First-principles data

SiH2I2 adsorbed on hydroxylated wurtzite ZnO(10-10), with 3.0 terminal OH, 3.0 bridging OH and 3.0 H2O per nm², coverage 0.75 per nm², intact by r2SCAN+rVV10 (remark: at best metastable, as a reacted form is lower in r2SCAN+rVV10) => deformation energy of the surface 1.52 eV, deformation energy of the adsorbate 2.27 eV, interaction energy of the deformed adsorbate and surface -5.14 eV, nonlocal dispersion term of the adsorption energy -0.49 eV, zero-point energy change on adsorption 0.04 eV, highest harmonic wavenumber of the adsorbate 2310 cm-1